At the HISS+SOC level, Hf3Si3N8 (R-3m, no. 166) shows a second-order elastic constant C13 of 158.4 GPa, a second-order elastic constant C33 of 547.1 GPa, a second-order elastic constant C44 of 99.80 GPa, a νH of 0.322, a polycrystalline longitudinal sound velocity of 7.084 km s⁻¹ and a polycrystalline shear wave velocity of 3.630 km s⁻¹.

According to PBEsol, ScCoC2 (Amm2, no. 38) has an electrical resistivity at 300 K of 30.2 μΩ·cm.